Ru(tmm)(CO)3 adsorbed on Al-terminated RuAl(100), tmm: trimethylenemethane / detailed balance with unit sticking on r²SCAN+rVV10//rev-vdW-DF2 (remark: the same calculation in rev-vdW-DF2 missed its lab check on binding energies) / log10(k_des/s⁻¹) at 200 °C: 1.8 / log10(k_des/s⁻¹) at 300 °C: 4.6 / log10(k_des/s⁻¹) at 400 °C: 6.5
SiHCl3_ads on molybdenum (110) / detailed balance with unit sticking on optB88-vdW//rev-vdW-DF2 (remark: the same calculation in rev-vdW-DF2 missed its lab check on binding energies; some starts fell apart, so it may be short-lived) / log10(k_des/s⁻¹) at 200 °C: 9.8 / log10(k_des/s⁻¹) at 300 °C: 10.8 / log10(k_des/s⁻¹) at 400 °C: 11.5
CH3NH2 on Al-terminated Al3Ta(110) / detailed balance with unit sticking on r²SCAN+rVV10//rev-vdW-DF2 (remark: the same calculation in rev-vdW-DF2 missed its lab check on binding energies) / log10(k_des/s⁻¹) at 200 °C: 4.8 / log10(k_des/s⁻¹) at 300 °C: 6.7 / log10(k_des/s⁻¹) at 400 °C: 8.1
NH3 on Si/Ti-terminated Ti5Si3(0001) / detailed balance with unit sticking on RPBE//rev-vdW-DF2 (remark: the same calculation in rev-vdW-DF2 missed its lab check on binding energies; the program warned about an electronic state) / log10(k_des/s⁻¹) at 200 °C: 7.8 / log10(k_des/s⁻¹) at 300 °C: 9.1 / log10(k_des/s⁻¹) at 400 °C: 10.0